{"compound": "amorphous In-Zn oxide (In:Zn = 5:1)", "system": "O atom (bonded to 4 In; 3.43 Å from the defect) at interstitial H (charge +1; as a hydroxyl; nearest metals In at 2.4 Å, In at 2.6 Å, Zn at 2.8 Å, In at 2.8 Å and In at 2.8 Å)", "method": "LAK on r2SCAN geometries", "remark": "such values missed their lab check; a learned potential made the glass", "¹⁷O quadrupolar coupling constant C_Q [MHz]": 3.10}
{"compound": "amorphous In-Ga-Zn oxide (In:Ga:Zn = 2:3:1)", "system": "O atom (bonded to 2 In and 1 Ga at 1.86 to 2.11 Å), defect-free, quenched sample 6", "method": "HSE06 on r2SCAN geometries", "remark": "such values missed their lab check; a learned potential made the glass", "¹⁷O quadrupolar coupling constant C_Q [MHz]": 4.82}